DFT results

Calculations on BaMgMnF7 in P21/c with r2SCAN+U yield a ΔE<sub>f</sub> of -3.56 eV per atom.
With r2SCAN, we obtain for Li7PaSe6 in R3 a ΔE<sub>f</sub> of -1.46 eV per atom.